Simulation summary

KOsO₂(OH)₂ [P2₁]; r2SCAN meta-GGA; net magnetization 0.00 μB/atom
TlSrHfTaO₆ [F4̄3m]; r2SCAN meta-GGA; net magnetization 0.00 μB/atom
Cs2Zn2(SO4)3 [P1]; r2SCAN meta-GGA; net magnetization 0.00 μB/atom
Fe₃V₃Mo₂O₁₈ [P2₁/m]; r2SCAN meta-GGA (remark: the magnetic order is undecided); net magnetization 0.00 μB/atom
VMnBC [Cmcm]; r2SCAN meta-GGA; net magnetization 0.00 μB/atom
Cs₃PS₃ [R3m]; r²SCAN+rVV10; net magnetization 0.00 μB/atom
TcRhGeAs [P2₁/m]; GGA-PBEsol; net magnetization 0.00 μB/atom
Cs₂CaBr₄ [I4/mmm]; r2SCAN meta-GGA; net magnetization 0.00 μB/atom
anti-CdCl2-type dicesium oxide; vdW-DF3-opt2; net magnetization 0.00 μB/atom
HgZrTeO6 [P42nm]; r²SCAN+rVV10; net magnetization 0.00 μB/atom
lithium iron orthosilicate [I4̄2m]; r²SCAN+U; net magnetization 0.00 μB/atom
CdGa₄Sb₄Te [Imm2]; r²SCAN+rVV10; net magnetization 0.00 μB/atom
Na₂ZnS₂ [Ibam]; HSE06 hybrid DFT; net magnetization 0.00 μB/atom
FeTiF₆ [R3̄]; r²SCAN+rVV10; net magnetization 0.50 μB/atom
ScZrCoSi₂ [C2/m]; r2SCAN meta-GGA (remark: the magnetic order is undecided); net magnetization 0.24 μB/atom
LuPt₂O₄ [I4₁/a]; r2SCAN meta-GGA; net magnetization 0.00 μB/atom
calcium perrhenate [P3̄m1]; optB86b-vdW; net magnetization 0.00 μB/atom
CrRhO₃ [R3c]; GGA-PBE; net magnetization 0.60 μB/atom
Rb2O3(ClO4) [Imm2]; r2SCAN meta-GGA (remark: the magnetic order is undecided); net magnetization 0.10 μB/atom
Cs₂NiTcO₆ [P1̄]; r²SCAN+U (remark: the magnetic order is undecided); net magnetization 0.10 μB/atom
NaZnF3 [Pm-3m]; GGA-PBE; net magnetization 0.00 μB/atom
Li₂AgGe [R3̄m]; r2SCAN meta-GGA; net magnetization 0.00 μB/atom
LaMgIO₆ [P3̄1c]; GGA-PBE; net magnetization 0.00 μB/atom
YPd2Sb [Fm-3m]; r²SCAN+rVV10; net magnetization 0.00 μB/atom